Simulation summary

Q: What does r²SCAN+rVV10 give for SiH2(NEt2)2 adsorbed on 4H-SiC(0001), with one H on each top Si atom (coverage 0.64 per nm², intact)?
A: The energy cost of deforming the surface to its adsorbed geometry is 0.00 eV, the E_def(adsorbate) is 0.01 eV, the interaction energy between the distorted adsorbate and distorted surface is -0.50 eV and the dispersion component of the adsorption energy from the nonlocal correlation functional is -0.43 eV.

Task: estimate the RPBE//rev-vdW-DF2 result for C2 on Si-terminated NbSi2(10-12) with 11.7 preadsorbed Si atoms per nm² (cell cross-section 1.53 nm^2) (remark: the same calculation in rev-vdW-DF2 missed its lab check on clean surfaces; the surface itself rearranges; the layer rearranges into a lower form than its reference).
Answer: formation energy ΔE_f with respect to gaseous CH4 and H2 4.53 eV and adsorption energy relative to that on the clean surface (positive = destabilized) 0.66 eV

Task: estimate the r²SCAN+rVV10 + harmonic transition-state theory on rescaled r²SCAN geometries and vibrations result for diffusion of interstitial oxygen in Ti2CN (space group I41/amd, no. 141) (parallel to [001], the direction of highest diffusivity, at equilibrium O replaces one N and pushes it off its site) (remark: not checked against measurements; the lowest interstitial has a host atom off its site, which may take a high barrier to reach; in the undisturbed crystal it would dissolve less, bind to vacancies much more strongly and perhaps move faster; most of the impurity would be trapped at vacancies, so a measured diffusivity would be lower; reaching this path from the most stable site may cost more).
Answer: base-10 logarithm of the diffusivity D (m²/s) at 100 °C -31.4, base-10 logarithm of the diffusivity D (m²/s) at 400 °C -20.7, base-10 logarithm of the diffusivity D (m²/s) at 800 °C -15.8, Arrhenius activation energy E_a of diffusion at 400 °C 1.77 eV and log₁₀ of the diffusivity prefactor in m²/s at 400 °C -7.4

Q: What does optB88-vdW//rev-vdW-DF2 give for NO adlayer on the Si/Ti-terminated Ti5Si3(0001) surface (cell cross-section 1.44 nm^2) (remark: not checked against measurements; the surface itself rearranges; at best metastable in rev-vdW-DF2; the program warned about an electronic state; may be far too high, as forms that rebuild the surface were set aside)?
A: The ΔE_ads per adsorbate (mean, 9.0 nm^-2, negative = exothermic) is -2.64 eV.

Q: What does GGA-PBEsol give for Sb_6 cluster adsorbed on Rh(111) (adsorbed without reacting with the surface) (remark: the same calculation in r2SCAN+rVV10 missed its lab check; a larger cell may hold a lower, longer shape)?
A: The flat-lying to heaped or upright conversion energy is 5.08 eV.

Q: What does RPBE on rescaled r²SCAN geometries give for the Zn-H pair (Zn on Cu's site and interstitial H) in Cu (space group Fm-3m) (108-site supercell, 2.03 Å apart, sharing 4 host neighbours, H beside 5 Cu) (remark: not checked against measurements)?
A: The binding energy (positive for attraction) is -0.117 eV.

Q: What does LAK on r²SCAN geometries give for a Ga atom (bonded to 4 O at 1.84 to 1.92 Å) in non-crystalline Ga-Zn oxide of metal composition Ga:Zn = 1:1 (quenched sample no. 4, free of defects) (remark: such values missed their lab check; a learned potential made the glass)?
A: The ⁷¹Ga quadrupole coupling constant (C_Q) is 15.0 MHz.

Task: estimate the r²SCAN on PBEsol geometries result for H interstitial at the 1/2⟨111⟩ edge dislocation in Ta (space group Im-3m, no. 229) (dislocation with b = 1/2⟨111⟩ lying along ⟨112⟩ in the (110) slip plane, defect–image distance 8.0 Å along the line) (remark: this method missed its lab check).
Answer: E_b to the dislocation, positive if attractive 0.18 eV

Q: What does r²SCAN give for a Zn atom (neighbours O at 1.87, 1.94, 2.09 and 2.10 Å; nearest metal Zn at 2.85 Å; 2.52 Å from the defect) at interstitial H (charge +1; as a hydroxyl; nearest metals Ga at 2.3 Å, Zn at 2.4 Å, Zn at 2.5 Å, Zn at 2.5 Å and Ga at 2.9 Å) in low-density a-InGaZnO4 (ρ = 5.53 g/cm³) (remark: not checked against measurements; a learned potential made the glass; without the cell's charged background, about 0.2 eV higher per unit of positive charge; with the core hole its sign may differ)?
A: The initial-state Zn 1s core-level shift (CLS) from the mean Zn binding energy in the defect-free film is 0.39 eV and the initial-state Zn 1s core-level shift (CLS) from the same atom's binding energy in the pristine structure is 0.63 eV.

Q: What does rev-vdW-DF2 give for an ordered monolayer of the amine C6H7N (R-NH2 → RNH2*, R = phenyl) on uncoated MgO(100) substrate (3.25 molecules/nm², 2 per cell)?
A: The average number of bonds to the surface is 1 per molecule and the average N–Mg bond length (molecule–surface) is 2.33 Å.

Task: estimate the RPBE//rev-vdW-DF2 result for the reaction CH3I* → CH3* + I* on Pt(111) (remark: not checked against measurements).
Answer: energy of reaction with all species adsorbed separately -1.01 eV

Task: estimate the HSE result for a gold substitutional next to an indium substitutional in Si (charge 0, spin 1, about C3v symmetry, nucleus: In with 3 Si at 2.54 Å and 1 Au at 2.75 Å, part of the defect, 2.75 Å from the atom with the most spin) (remark: the ground state is unsure; the isotropic part lacks core polarization).
Answer: smallest-magnitude principal value of the ¹¹⁵In hyperfine tensor -55.7 MHz, intermediate-magnitude principal value of the ¹¹⁵In hyperfine tensor -55.7 MHz and ¹¹⁵In HFC tensor principal value of greatest magnitude -68.2 MHz